First-principles data

Calculations on a neutral O interstitial in Sc4TeSe3 (space group Pmmm) (32-atom cell) with hybrid DFT (HSE06) (remark: doubtful: the average over energy may be far from the value at the Fermi level itself, and can even change the other way) yield an electronic DOS in a window of about ±0.4 eV centered on the Fermi energy of 0.470 states/eV per atom.
With r2SCAN+D3(BJ)-ATM+SOC, we obtain for Cl substituting for Se (next to 2 Ga and 2 In) in In3Ga3Se8 (space group R-3m) (1 in 16) an electronic DOS in a window of about ±0.4 eV centered on the Fermi energy of 0.298 states/eV per atom.